Computed values

Task: estimate the BLYP result for KZn13 (#226).
Answer: computed band gap 0.0 eV